DFT results

We ran B2GP-PLYP-D3(BJ)//ωB97X-D3(BJ) on the dissociation of AlF3 into AlF2 and F in the gas phase (remark: not checked against measurements) and found that its bond cleavage energy at 0 K is 6.59 eV.
We ran r2SCAN-D4//ωB97X-D3(BJ) on the gas-phase dissociation SiHMe(OEt) → SiMe(OEt) + H (remark: not checked against measurements) and found that its bond cleavage energy at 0 K is 2.49 eV.
When the gas-phase dissociation RhH(CO) → RhH + CO is calculated with CCSD(T)//ωB97X-D3(BJ) (remark: not checked against measurements; some of this molecule's thresholds have a large triples correction), the bond cleavage energy at 0 K is 2.14 eV.
We ran B2GP-PLYP-D3(BJ)//ωB97X-D3(BJ) on the dissociation of RuH2(CO) into RuH(CO) and H in the gas phase (remark: not checked against measurements) and found that its bond cleavage energy at 0 K is 2.88 eV.
When the dissociation of LaCl3(PH3) into LaCl2(PH3) and Cl in the gas phase is calculated with r2SCAN-D4//ωB97X-D3(BJ) (remark: not checked against measurements), the bond cleavage energy at 0 K is 5.34 eV.
We ran B2GP-PLYP-D3(BJ)//ωB97X-D3(BJ) on the dissociation of Ti(SiH3)Cl3 into Ti(SiH3)Cl2 and Cl in the gas phase (remark: not checked against measurements) and found that its bond cleavage energy at 0 K is 4.45 eV.
We ran r2SCAN-D4//ωB97X-D3(BJ) on the gas-phase dissociation Zn(OH)(hfac) → Zn(hfac) + OH (hfac: hexafluoroacetylacetonato) (remark: not checked against measurements) and found that its bond cleavage energy at 0 K is 3.98 eV.
We ran PBE0-D3(BJ)//ωB97X-D3(BJ) on the dissociation of RuHF2 into RuHF and F in the gas phase (remark: not checked against measurements; a ground state's spin is unsure) and found that its bond cleavage energy at 0 K is 4.75 eV.
We ran ωB97M-V//ωB97X-D3(BJ) on the dissociation of TaHF into TaF and H in the gas phase (remark: not checked against measurements; a ground state's spin is unsure) and found that its bond cleavage energy at 0 K is 2.68 eV.
We ran B2GP-PLYP-D3(BJ)//ωB97X-D3(BJ) on the dissociation of RhF2(OH) into RhF(OH) and F in the gas phase (remark: not checked against measurements) and found that its bond cleavage energy at 0 K is 2.98 eV.
When the gas-phase dissociation BH(OH) → B(OH) + H is calculated with ωB97M-V//ωB97X-D3(BJ) (remark: not checked against measurements), the bond cleavage energy at 0 K is 2.22 eV.
When the dissociation of AsHI into AsH and I in the gas phase is calculated with CCSD(T)//ωB97X-D3(BJ) (remark: not checked against measurements), the bond cleavage energy at 0 K is 1.94 eV.